When S1 Se1 Zn2 (space group P-4m2) (biaxially strained by -2% in the (001) plane) is calculated with PET-OMAD-S+D3(BJ) (machine-learned potential), the average volume per atom is 20 Å³/atom.
When K2NiF4-type K2MgF4 is calculated with GGA-PBE, the average volume per atom is 15 Å³/atom.